Relaxed structures from a DFT study of an adlayer of NO on Al/Cu-terminated η2-CuAl(001) (axes b < c < a)

They can include metastable forms and reference structures, such as a clean host or a free molecule. Learned potentials proposed many of the starting structures, and made any amorphous part.

A slab (Al60Cu55N11O11), relaxed in rev-vdW-DF2 with the first 80 atoms held:
137
Lattice="11.861 0 0 -5.7262 10.3872 0 0 0 27.5" pbc="T T F"
Al 3.222 1.439 6
Cu 5.719 1.651 6.026
Al -0.295 3.516 6
Cu 2.202 3.728 6.026
Al 8.048 5.594 6
Cu -1.315 5.806 6.026
Al 4.531 7.671 6
Cu 7.028 7.883 6.026
Al 1.013 9.749 6
Cu 3.511 9.961 6.026
Al 8.217 1.863 6.053
Al 4.699 3.94 6.053
Al 1.182 6.018 6.053
Al -2.335 8.095 6.053
Al 6.008 10.173 6.053
Cu 1.074 1.818 7.314
Cu 9.417 3.895 7.314
Cu 5.9 5.973 7.314
Cu 2.382 8.05 7.314
Cu -1.135 10.128 7.314
Cu 10.333 1.429 7.399
Cu 6.815 3.507 7.399
Cu 3.298 5.584 7.399
Cu -0.219 7.662 7.399
Cu -3.737 9.739 7.399
Al 5.745 1.694 8.638
Al 2.228 3.772 8.638
Al -1.29 5.849 8.638
Al 7.054 7.926 8.638
Al 3.536 10.004 8.638
Al 2.954 0.985 8.86
Al -0.563 3.063 8.86
Al 7.78 5.14 8.86
Al 4.263 7.217 8.86
Al 0.745 9.295 8.86
Al 0.163 0.276 9.083
Al 8.507 2.353 9.083
Al 4.989 4.431 9.083
Al 1.472 6.508 9.083
Al -2.046 8.586 9.083
Cu 7.436 0.541 10.321
Cu 3.919 2.618 10.321
Cu 0.401 4.696 10.321
Cu -3.116 6.773 10.321
Cu 5.227 8.851 10.321
Cu 4.834 0.152 10.406
Cu 1.317 2.229 10.406
Cu -2.201 4.307 10.406
Cu 6.143 6.384 10.406
Cu 2.625 8.462 10.406
Al 9.552 0.107 11.668
Cu 0.189 0.319 11.694
Al 2.686 0.531 11.72
Al 6.035 2.185 11.668
Cu 8.532 2.397 11.694
Al -0.832 2.608 11.72
Al 2.517 4.262 11.668
Cu 5.015 4.474 11.694
Al 7.512 4.686 11.72
Al -1 6.34 11.668
Cu 1.497 6.551 11.694
Al 3.995 6.763 11.72
Al -4.518 8.417 11.668
Cu -2.02 8.629 11.694
Al 0.477 8.841 11.72
Cu 7.404 0.486 12.982
Cu 3.886 2.564 12.982
Cu 0.369 4.641 12.982
Cu -3.148 6.718 12.982
Cu 5.195 8.796 12.982
Cu 4.802 0.097 13.067
Cu 1.284 2.175 13.067
Cu -2.233 4.252 13.067
Cu 6.111 6.33 13.067
Cu 2.593 8.407 13.067
Al 0.214 0.362 14.305
Al 8.557 2.44 14.305
Al 5.04 4.517 14.305
Al 1.523 6.595 14.305
Al -1.995 8.672 14.305
Al 2.193 3.815 14.517
Al -1.253 5.898 14.5
Al 7.015 7.957 14.542
Al 7.741 5.049 14.624
Al 0.77 9.233 14.593
Al 3.573 9.945 14.648
Al 2.839 0.997 14.663
Al -0.572 3.115 14.725
Al 4.325 7.251 14.728
Al 5.327 1.009 15.774
Cu -2.984 7 15.761
Cu 7.738 0.983 15.943
Cu 10.416 1.234 15.938
Cu 4.034 3.012 15.886
Cu 3.234 5.495 15.884
Cu 6.592 3.285 15.955
Cu 0.554 5.129 16.002
Cu -0.384 7.572 16.047
Cu -3.706 9.442 16.021
Cu 5.502 9.144 16.146
Cu 7.562 5.413 17.024
Cu 0.95 9.324 17.044
Cu 3.832 7.609 17.139
Cu -0.512 3.491 17.318
N 4.673 0.362 17.372
Cu 2.925 1.356 17.398
Al 2.093 3.808 17.409
Al -1.708 5.685 17.511
Al 1.295 6.865 17.795
N 7.692 0.318 17.866
Al 8.161 2.804 17.914
N 3.329 5.083 17.941
Al 3.671 10.101 17.923
N 10.478 1.183 17.965
Al 5.116 4.486 17.991
N -3.398 8.967 18.005
N 1.189 2.356 18.077
N -1.072 7.339 18.137
O 9.911 2.481 18.322
N 6.204 6.042 18.259
N 5.78 9.205 18.257
Al 6.997 7.821 18.354
O 2.887 6.372 18.521
Al -1.562 9.159 18.477
Al 0.316 0.627 18.558
N 8.696 4.68 18.614
O -3.717 10.317 18.607
O 7.231 1.424 18.817
O 4.432 8.787 18.821
Al 5.417 1.028 18.996
O 0.037 6.849 19.019
N 5.049 2.959 19.274
O 0.932 2.083 19.459
O 6.653 6.507 19.541
O 8.52 5.068 19.782
O -0.822 9.992 19.834
O 4.723 3.391 20.409

A slab (Al60Cu55N11O11), relaxed in rev-vdW-DF2 with the first 80 atoms held:
137
Lattice="11.861 0 0 -5.7262 10.3872 0 0 0 27.5" pbc="T T F"
Al 3.222 1.439 6
Cu 5.719 1.651 6.026
Al -0.295 3.516 6
Cu 2.202 3.728 6.026
Al 8.048 5.594 6
Cu -1.315 5.806 6.026
Al 4.531 7.671 6
Cu 7.028 7.883 6.026
Al 1.013 9.749 6
Cu 3.511 9.961 6.026
Al 8.217 1.863 6.053
Al 4.699 3.94 6.053
Al 1.182 6.018 6.053
Al -2.335 8.095 6.053
Al 6.008 10.173 6.053
Cu 1.074 1.818 7.314
Cu 9.417 3.895 7.314
Cu 5.9 5.973 7.314
Cu 2.382 8.05 7.314
Cu -1.135 10.128 7.314
Cu 10.333 1.429 7.399
Cu 6.815 3.507 7.399
Cu 3.298 5.584 7.399
Cu -0.219 7.662 7.399
Cu -3.737 9.739 7.399
Al 5.745 1.694 8.638
Al 2.228 3.772 8.638
Al -1.29 5.849 8.638
Al 7.054 7.926 8.638
Al 3.536 10.004 8.638
Al 2.954 0.985 8.86
Al -0.563 3.063 8.86
Al 7.78 5.14 8.86
Al 4.263 7.217 8.86
Al 0.745 9.295 8.86
Al 0.163 0.276 9.083
Al 8.507 2.353 9.083
Al 4.989 4.431 9.083
Al 1.472 6.508 9.083
Al -2.046 8.586 9.083
Cu 7.436 0.541 10.321
Cu 3.919 2.618 10.321
Cu 0.401 4.696 10.321
Cu -3.116 6.773 10.321
Cu 5.227 8.851 10.321
Cu 4.834 0.152 10.406
Cu 1.317 2.229 10.406
Cu -2.201 4.307 10.406
Cu 6.143 6.384 10.406
Cu 2.625 8.462 10.406
Al 9.552 0.107 11.668
Cu 0.189 0.319 11.694
Al 2.686 0.531 11.72
Al 6.035 2.185 11.668
Cu 8.532 2.397 11.694
Al -0.832 2.608 11.72
Al 2.517 4.262 11.668
Cu 5.015 4.474 11.694
Al 7.512 4.686 11.72
Al -1 6.34 11.668
Cu 1.497 6.551 11.694
Al 3.995 6.763 11.72
Al -4.518 8.417 11.668
Cu -2.02 8.629 11.694
Al 0.477 8.841 11.72
Cu 7.404 0.486 12.982
Cu 3.886 2.564 12.982
Cu 0.369 4.641 12.982
Cu -3.148 6.718 12.982
Cu 5.195 8.796 12.982
Cu 4.802 0.097 13.067
Cu 1.284 2.175 13.067
Cu -2.233 4.252 13.067
Cu 6.111 6.33 13.067
Cu 2.593 8.407 13.067
Al 0.214 0.362 14.305
Al 8.557 2.44 14.305
Al 5.04 4.517 14.305
Al 1.523 6.595 14.305
Al -1.995 8.672 14.305
Al 5.785 1.736 14.504
Al 2.304 3.733 14.567
Al -1.291 5.859 14.595
Al 7.021 7.957 14.564
Al 0.808 9.232 14.597
Al 3.583 9.972 14.632
Al 2.931 0.943 14.743
Al -0.542 3.115 14.747
Al 7.762 5.141 14.674
Al 4.318 7.267 14.769
Cu 7.686 0.984 15.893
Cu 0.617 5.147 15.947
Cu 3.23 5.474 15.899
Cu -3.013 7.034 15.868
Cu 10.334 1.281 15.993
Cu 6.63 3.472 15.972
Cu -0.424 7.652 16.031
Cu 5.499 9.215 16.134
Cu -3.733 9.449 16.08
Cu 4.336 2.498 16.327
Cu -0.144 10.293 16.478
Cu 4.296 7.236 17.233
Cu -0.723 3.634 17.25
Al 2.025 3.723 17.336
Cu 7.746 5.35 17.256
Cu 2.477 1.378 17.426
N 4.312 0.833 17.588
N 7.235 0.262 17.684
Al -1.782 6.154 17.85
Al 7.938 2.855 17.899
N 3.359 4.875 17.922
Al 3.27 10.181 17.892
N 0.851 2.454 18.047
Al 5.222 4.532 17.979
N 6.041 6.237 18.032
N -0.82 7.853 18.018
N 10.125 1.247 18.059
N -3.545 9.088 18.125
Al 1.195 6.324 18.225
N 5.576 9.293 18.217
O 9.671 2.628 18.301
Al 6.856 7.932 18.403
Al -0.002 0.706 18.593
O 4.176 8.827 18.571
Al -1.728 9.466 18.572
O 1.72 0.02 18.735
O 7.068 1.466 18.747
O 2.904 6.091 18.667
O 0.515 7.872 18.666
N -0.329 5.216 18.873
Al 5.284 1.275 19.16
O 0.652 2.183 19.44
N 5.18 3.22 19.497
O 6.417 6.609 19.485
O -0.413 4.613 19.958
O -1 10.238 19.959
O 4.843 3.714 20.589

A slab (Al60Cu55N12O12), relaxed in rev-vdW-DF2 with the first 80 atoms held:
139
Lattice="11.861 0 0 -5.7262 10.3872 0 0 0 27.5" pbc="T T F"
Al 3.222 1.439 6
Cu 5.719 1.651 6.026
Al -0.295 3.516 6
Cu 2.202 3.728 6.026
Al 8.048 5.594 6
Cu -1.315 5.806 6.026
Al 4.531 7.671 6
Cu 7.028 7.883 6.026
Al 1.013 9.749 6
Cu 3.511 9.961 6.026
Al 8.217 1.863 6.053
Al 4.699 3.94 6.053
Al 1.182 6.018 6.053
Al -2.335 8.095 6.053
Al 6.008 10.173 6.053
Cu 1.074 1.818 7.314
Cu 9.417 3.895 7.314
Cu 5.9 5.973 7.314
Cu 2.382 8.05 7.314
Cu -1.135 10.128 7.314
Cu 10.333 1.429 7.399
Cu 6.815 3.507 7.399
Cu 3.298 5.584 7.399
Cu -0.219 7.662 7.399
Cu -3.737 9.739 7.399
Al 5.745 1.694 8.638
Al 2.228 3.772 8.638
Al -1.29 5.849 8.638
Al 7.054 7.926 8.638
Al 3.536 10.004 8.638
Al 2.954 0.985 8.86
Al -0.563 3.063 8.86
Al 7.78 5.14 8.86
Al 4.263 7.217 8.86
Al 0.745 9.295 8.86
Al 0.163 0.276 9.083
Al 8.507 2.353 9.083
Al 4.989 4.431 9.083
Al 1.472 6.508 9.083
Al -2.046 8.586 9.083
Cu 7.436 0.541 10.321
Cu 3.919 2.618 10.321
Cu 0.401 4.696 10.321
Cu -3.116 6.773 10.321
Cu 5.227 8.851 10.321
Cu 4.834 0.152 10.406
Cu 1.317 2.229 10.406
Cu -2.201 4.307 10.406
Cu 6.143 6.384 10.406
Cu 2.625 8.462 10.406
Al 9.552 0.107 11.668
Cu 0.189 0.319 11.694
Al 2.686 0.531 11.72
Al 6.035 2.185 11.668
Cu 8.532 2.397 11.694
Al -0.832 2.608 11.72
Al 2.517 4.262 11.668
Cu 5.015 4.474 11.694
Al 7.512 4.686 11.72
Al -1 6.34 11.668
Cu 1.497 6.551 11.694
Al 3.995 6.763 11.72
Al -4.518 8.417 11.668
Cu -2.02 8.629 11.694
Al 0.477 8.841 11.72
Cu 7.404 0.486 12.982
Cu 3.886 2.564 12.982
Cu 0.369 4.641 12.982
Cu -3.148 6.718 12.982
Cu 5.195 8.796 12.982
Cu 4.802 0.097 13.067
Cu 1.284 2.175 13.067
Cu -2.233 4.252 13.067
Cu 6.111 6.33 13.067
Cu 2.593 8.407 13.067
Al 0.214 0.362 14.305
Al 8.557 2.44 14.305
Al 5.04 4.517 14.305
Al 1.523 6.595 14.305
Al -1.995 8.672 14.305
Al 5.754 1.691 14.556
Al 2.262 3.798 14.639
Al -1.323 5.795 14.597
Al 7.037 7.887 14.612
Al 0.745 9.352 14.628
Al 3.515 9.953 14.601
Al 2.951 0.993 14.756
Al 7.819 5.218 14.75
Al 4.23 7.167 14.779
Al -0.518 3.114 14.864
Cu -0.384 7.606 15.772
Cu 7.644 0.847 15.886
Cu 6.777 3.38 15.915
Cu 5.389 9.142 15.88
Cu 10.243 1.204 16.04
Cu 4.238 2.938 16.03
Cu -2.906 7.199 15.951
Cu 0.649 5.146 16.11
Cu -3.963 9.616 16.07
Cu 3.334 5.293 16.219
Cu 1.253 9.021 16.976
Cu 3.004 1.264 17.237
N 0.452 6.922 17.345
Cu 4.537 7.313 17.251
Cu -0.342 3.435 17.446
Cu 8.654 5.475 17.643
Al 8.405 2.504 17.801
N 7.44 4.023 17.774
Al -1.733 8.787 17.754
N 4.786 2.215 17.864
Al 2.182 6.718 17.921
N 2.965 8.45 18.023
N 10.455 0.887 18.117
Al 5.81 4.73 18.148
N -4.439 9.504 18.146
N 1.424 2.468 18.154
O -0.312 9.684 18.242
Al 2.819 3.774 18.336
Al -0.727 5.928 18.324
Al 0.454 0.787 18.448
N 5.872 6.561 18.43
N -2.279 7.039 18.389
O -2.985 9.922 18.439
O 10.084 2.36 18.484
Al 3.223 10.221 18.583
Al 5.843 0.909 18.702
O 7.649 1.108 18.708
O 4.618 3.462 18.774
Al 7.159 7.817 18.994
N 1.681 5.668 19.468
O 1.215 1.896 19.572
O -3.135 7.204 19.565
O 2.927 8.813 19.571
O 5.746 7.196 19.837
O 2.603 4.736 19.862
N 0.423 5.464 19.864
N 5.24 1.146 20.568
O 0.141 4.62 20.723
O 5.174 2.099 21.262

A slab (Al60Cu55N12O12), relaxed in rev-vdW-DF2 with the first 80 atoms held:
139
Lattice="11.861 0 0 -5.7262 10.3872 0 0 0 27.5" pbc="T T F"
Al 3.222 1.439 6
Cu 5.719 1.651 6.026
Al -0.295 3.516 6
Cu 2.202 3.728 6.026
Al 8.048 5.594 6
Cu -1.315 5.806 6.026
Al 4.531 7.671 6
Cu 7.028 7.883 6.026
Al 1.013 9.749 6
Cu 3.511 9.961 6.026
Al 8.217 1.863 6.053
Al 4.699 3.94 6.053
Al 1.182 6.018 6.053
Al -2.335 8.095 6.053
Al 6.008 10.173 6.053
Cu 1.074 1.818 7.314
Cu 9.417 3.895 7.314
Cu 5.9 5.973 7.314
Cu 2.382 8.05 7.314
Cu -1.135 10.128 7.314
Cu 10.333 1.429 7.399
Cu 6.815 3.507 7.399
Cu 3.298 5.584 7.399
Cu -0.219 7.662 7.399
Cu -3.737 9.739 7.399
Al 5.745 1.694 8.638
Al 2.228 3.772 8.638
Al -1.29 5.849 8.638
Al 7.054 7.926 8.638
Al 3.536 10.004 8.638
Al 2.954 0.985 8.86
Al -0.563 3.063 8.86
Al 7.78 5.14 8.86
Al 4.263 7.217 8.86
Al 0.745 9.295 8.86
Al 0.163 0.276 9.083
Al 8.507 2.353 9.083
Al 4.989 4.431 9.083
Al 1.472 6.508 9.083
Al -2.046 8.586 9.083
Cu 7.436 0.541 10.321
Cu 3.919 2.618 10.321
Cu 0.401 4.696 10.321
Cu -3.116 6.773 10.321
Cu 5.227 8.851 10.321
Cu 4.834 0.152 10.406
Cu 1.317 2.229 10.406
Cu -2.201 4.307 10.406
Cu 6.143 6.384 10.406
Cu 2.625 8.462 10.406
Al 9.552 0.107 11.668
Cu 0.189 0.319 11.694
Al 2.686 0.531 11.72
Al 6.035 2.185 11.668
Cu 8.532 2.397 11.694
Al -0.832 2.608 11.72
Al 2.517 4.262 11.668
Cu 5.015 4.474 11.694
Al 7.512 4.686 11.72
Al -1 6.34 11.668
Cu 1.497 6.551 11.694
Al 3.995 6.763 11.72
Al -4.518 8.417 11.668
Cu -2.02 8.629 11.694
Al 0.477 8.841 11.72
Cu 7.404 0.486 12.982
Cu 3.886 2.564 12.982
Cu 0.369 4.641 12.982
Cu -3.148 6.718 12.982
Cu 5.195 8.796 12.982
Cu 4.802 0.097 13.067
Cu 1.284 2.175 13.067
Cu -2.233 4.252 13.067
Cu 6.111 6.33 13.067
Cu 2.593 8.407 13.067
Al 0.214 0.362 14.305
Al 8.557 2.44 14.305
Al 5.04 4.517 14.305
Al 1.523 6.595 14.305
Al -1.995 8.672 14.305
Al 5.757 1.692 14.551
Al 2.259 3.801 14.637
Al -1.322 5.796 14.597
Al 7.036 7.887 14.613
Al 0.745 9.352 14.63
Al 3.516 9.954 14.599
Al 2.949 0.991 14.751
Al 7.817 5.217 14.752
Al 4.23 7.168 14.781
Al -0.517 3.115 14.867
Cu -0.385 7.607 15.776
Cu 7.644 0.845 15.884
Cu 6.774 3.378 15.922
Cu 5.389 9.142 15.882
Cu 10.244 1.205 16.039
Cu 4.229 2.939 16.014
Cu -2.906 7.198 15.95
Cu 0.651 5.149 16.112
Cu -3.961 9.615 16.071
Cu 3.334 5.295 16.215
Cu 1.256 9.017 16.979
Cu 3.018 1.255 17.232
N 0.461 6.925 17.348
Cu 4.552 7.302 17.254
Cu -0.328 3.437 17.449
Cu 8.667 5.481 17.651
N 4.819 2.224 17.81
Al 8.42 2.512 17.796
N 7.452 4.029 17.772
Al -1.724 8.785 17.758
Al 2.194 6.719 17.919
N 2.975 8.451 18.024
N 10.465 0.89 18.114
N -4.428 9.505 18.148
N 1.44 2.466 18.151
Al 5.83 4.731 18.184
Al 2.835 3.772 18.332
Al -0.715 5.931 18.33
O -0.304 9.681 18.264
Al 0.464 0.788 18.446
N 5.881 6.563 18.449
N -2.268 7.041 18.399
O -2.973 9.923 18.441
O 10.096 2.363 18.485
Al 3.232 10.224 18.579
Al 5.854 0.918 18.678
O 7.661 1.113 18.691
O 4.631 3.457 18.772
Al 7.17 7.822 19.003
N 1.697 5.668 19.467
O 1.228 1.895 19.571
O -3.124 7.21 19.576
O 2.932 8.818 19.569
O 5.752 7.216 19.849
O 2.619 4.735 19.858
N 0.44 5.466 19.866
N 5.406 1.38 20.562
O 0.16 4.622 20.726
O 4.572 0.934 21.267

A slab (Al60Cu55N12O12), relaxed in rev-vdW-DF2 with the first 80 atoms held:
139
Lattice="11.861 0 0 -5.7262 10.3872 0 0 0 27.5" pbc="T T F"
Al 3.222 1.439 6
Cu 5.719 1.651 6.026
Al -0.295 3.516 6
Cu 2.202 3.728 6.026
Al 8.048 5.594 6
Cu -1.315 5.806 6.026
Al 4.531 7.671 6
Cu 7.028 7.883 6.026
Al 1.013 9.749 6
Cu 3.511 9.961 6.026
Al 8.217 1.863 6.053
Al 4.699 3.94 6.053
Al 1.182 6.018 6.053
Al -2.335 8.095 6.053
Al 6.008 10.173 6.053
Cu 1.074 1.818 7.314
Cu 9.417 3.895 7.314
Cu 5.9 5.973 7.314
Cu 2.382 8.05 7.314
Cu -1.135 10.128 7.314
Cu 10.333 1.429 7.399
Cu 6.815 3.507 7.399
Cu 3.298 5.584 7.399
Cu -0.219 7.662 7.399
Cu -3.737 9.739 7.399
Al 5.745 1.694 8.638
Al 2.228 3.772 8.638
Al -1.29 5.849 8.638
Al 7.054 7.926 8.638
Al 3.536 10.004 8.638
Al 2.954 0.985 8.86
Al -0.563 3.063 8.86
Al 7.78 5.14 8.86
Al 4.263 7.217 8.86
Al 0.745 9.295 8.86
Al 0.163 0.276 9.083
Al 8.507 2.353 9.083
Al 4.989 4.431 9.083
Al 1.472 6.508 9.083
Al -2.046 8.586 9.083
Cu 7.436 0.541 10.321
Cu 3.919 2.618 10.321
Cu 0.401 4.696 10.321
Cu -3.116 6.773 10.321
Cu 5.227 8.851 10.321
Cu 4.834 0.152 10.406
Cu 1.317 2.229 10.406
Cu -2.201 4.307 10.406
Cu 6.143 6.384 10.406
Cu 2.625 8.462 10.406
Al 9.552 0.107 11.668
Cu 0.189 0.319 11.694
Al 2.686 0.531 11.72
Al 6.035 2.185 11.668
Cu 8.532 2.397 11.694
Al -0.832 2.608 11.72
Al 2.517 4.262 11.668
Cu 5.015 4.474 11.694
Al 7.512 4.686 11.72
Al -1 6.34 11.668
Cu 1.497 6.551 11.694
Al 3.995 6.763 11.72
Al -4.518 8.417 11.668
Cu -2.02 8.629 11.694
Al 0.477 8.841 11.72
Cu 7.404 0.486 12.982
Cu 3.886 2.564 12.982
Cu 0.369 4.641 12.982
Cu -3.148 6.718 12.982
Cu 5.195 8.796 12.982
Cu 4.802 0.097 13.067
Cu 1.284 2.175 13.067
Cu -2.233 4.252 13.067
Cu 6.111 6.33 13.067
Cu 2.593 8.407 13.067
Al 0.214 0.362 14.305
Al 8.557 2.44 14.305
Al 5.04 4.517 14.305
Al 1.523 6.595 14.305
Al -1.995 8.672 14.305
Al -1.296 5.871 14.531
Al 2.921 0.937 14.554
Al 5.726 1.696 14.608
Al 7.813 5.131 14.635
Al 0.77 9.226 14.61
Al 3.599 9.984 14.61
Al -0.646 3.121 14.664
Al 4.214 7.211 14.734
Al 6.881 7.817 14.803
Al 1.901 3.076 15.728
Cu 3.079 5.3 15.804
Cu 7.729 0.819 15.904
Cu 6.829 3.375 15.896
Cu 0.592 5.112 15.87
Cu -2.984 7.014 15.928
Cu -3.768 9.526 15.915
Cu 10.279 1.364 16.044
Cu -0.452 7.561 15.984
Cu 4.294 2.96 16.191
Cu 5.492 9.376 16.244
Cu -1.203 10.251 16.172
N 5.841 1.47 16.543
Cu 6.797 5.875 16.782
Cu 1.262 9.137 16.967
Cu 4.413 7.171 17.218
Cu -0.389 3.323 17.332
N 1.342 2.508 17.366
N 11.079 0.351 17.739
N 7.099 4.079 17.718
N 2.772 8.052 17.73
Al 8.676 3.219 17.896
Al 1.552 6.581 17.869
N -0.201 7.177 17.907
N -3.717 9.554 17.885
O -2.256 9.904 18.023
Al 9.358 0.083 18.227
O 4.084 3.356 18.16
O -1.854 4.319 18.236
Al 1.008 0.823 18.262
Al 6.381 1.225 18.375
N 5.538 6.193 18.371
O 8.275 1.523 18.552
Al 5.526 4.266 18.664
Al -1.02 8.729 18.681
Al -1.297 5.929 18.838
O 0.272 9.948 18.767
Al 2.467 2.922 18.874
O 3.105 8.886 18.877
Al -4 7.995 18.967
O 6.45 6.921 19.151
N 1.393 5.361 19.374
N -2.21 7.44 19.438
O 1.911 1.461 19.631
N 5.962 2.666 19.74
O 2.353 4.511 19.768
N 0.182 5.153 19.898
O -3.183 7.819 20.512
O 0.006 4.239 20.718
O 6.152 2.372 20.914

A slab (Al60Cu55N12O12), relaxed in rev-vdW-DF2 with the first 80 atoms held:
139
Lattice="11.861 0 0 -5.7262 10.3872 0 0 0 27.5" pbc="T T F"
Al 3.222 1.439 6
Cu 5.719 1.651 6.026
Al -0.295 3.516 6
Cu 2.202 3.728 6.026
Al 8.048 5.594 6
Cu -1.315 5.806 6.026
Al 4.531 7.671 6
Cu 7.028 7.883 6.026
Al 1.013 9.749 6
Cu 3.511 9.961 6.026
Al 8.217 1.863 6.053
Al 4.699 3.94 6.053
Al 1.182 6.018 6.053
Al -2.335 8.095 6.053
Al 6.008 10.173 6.053
Cu 1.074 1.818 7.314
Cu 9.417 3.895 7.314
Cu 5.9 5.973 7.314
Cu 2.382 8.05 7.314
Cu -1.135 10.128 7.314
Cu 10.333 1.429 7.399
Cu 6.815 3.507 7.399
Cu 3.298 5.584 7.399
Cu -0.219 7.662 7.399
Cu -3.737 9.739 7.399
Al 5.745 1.694 8.638
Al 2.228 3.772 8.638
Al -1.29 5.849 8.638
Al 7.054 7.926 8.638
Al 3.536 10.004 8.638
Al 2.954 0.985 8.86
Al -0.563 3.063 8.86
Al 7.78 5.14 8.86
Al 4.263 7.217 8.86
Al 0.745 9.295 8.86
Al 0.163 0.276 9.083
Al 8.507 2.353 9.083
Al 4.989 4.431 9.083
Al 1.472 6.508 9.083
Al -2.046 8.586 9.083
Cu 7.436 0.541 10.321
Cu 3.919 2.618 10.321
Cu 0.401 4.696 10.321
Cu -3.116 6.773 10.321
Cu 5.227 8.851 10.321
Cu 4.834 0.152 10.406
Cu 1.317 2.229 10.406
Cu -2.201 4.307 10.406
Cu 6.143 6.384 10.406
Cu 2.625 8.462 10.406
Al 9.552 0.107 11.668
Cu 0.189 0.319 11.694
Al 2.686 0.531 11.72
Al 6.035 2.185 11.668
Cu 8.532 2.397 11.694
Al -0.832 2.608 11.72
Al 2.517 4.262 11.668
Cu 5.015 4.474 11.694
Al 7.512 4.686 11.72
Al -1 6.34 11.668
Cu 1.497 6.551 11.694
Al 3.995 6.763 11.72
Al -4.518 8.417 11.668
Cu -2.02 8.629 11.694
Al 0.477 8.841 11.72
Cu 7.404 0.486 12.982
Cu 3.886 2.564 12.982
Cu 0.369 4.641 12.982
Cu -3.148 6.718 12.982
Cu 5.195 8.796 12.982
Cu 4.802 0.097 13.067
Cu 1.284 2.175 13.067
Cu -2.233 4.252 13.067
Cu 6.111 6.33 13.067
Cu 2.593 8.407 13.067
Al 0.214 0.362 14.305
Al 8.557 2.44 14.305
Al 5.04 4.517 14.305
Al 1.523 6.595 14.305
Al -1.995 8.672 14.305
Al -1.336 5.834 14.538
Al 2.943 1.021 14.566
Al 5.749 1.693 14.568
Al 6.936 7.945 14.639
Al -0.6 3.047 14.679
Al 7.771 5.179 14.675
Al 0.761 9.309 14.67
Al 3.623 9.889 14.707
Al 4.243 7.165 14.792
Cu 3.013 5.205 15.838
Cu 7.603 0.844 15.874
Cu 4.223 3 15.942
Cu 6.867 3.335 15.948
Cu 0.509 5.03 15.928
Cu -2.982 7.136 15.92
Cu -0.346 7.533 15.851
Cu -3.737 9.582 15.877
Cu 10.079 1.27 16.101
Al 1.778 2.997 16.342
Cu 5.538 9.278 16.316
Cu 3.367 1.039 16.942
Cu 1.004 9.332 17.106
Cu -0.618 3.194 17.229
Cu 8.099 5.295 17.236
Cu 3.881 7.105 17.296
N -0.36 7.072 17.759
O -3.064 9.713 17.813
N 1.225 2.127 17.85
N 9.806 2.108 17.928
N 7.108 3.827 17.881
N 5.321 6.074 17.943
N 2.429 8.163 17.855
N 4.596 2.243 17.974
Al 5.299 4.154 18.002
Al -1.703 8.477 18.012
Al -1.4 5.578 18.071
Al 1.372 6.614 18.081
N -2.863 6.873 18.232
Al 8.025 2.369 18.403
N 6.078 9.378 18.408
O -0.494 9.68 18.498
Al 4.38 10.041 18.542
Al 1.339 0.316 18.626
Al 6.343 7.56 18.686
O 2.977 9.017 18.874
Al 5.468 0.918 19.049
O 3.938 3.281 18.951
O 10.163 1.305 19.133
O 7.954 7.049 19.19
O 7.109 1.297 19.359
Al 2.194 2.723 19.372
N 0.995 5.202 19.426
O 5.018 6.575 19.378
N -0.297 4.882 19.602
O 2.163 1.091 20.029
O 1.875 4.39 20.034
O -0.602 3.919 20.325
N 4.439 1.082 20.846
O 4.496 0.246 21.665
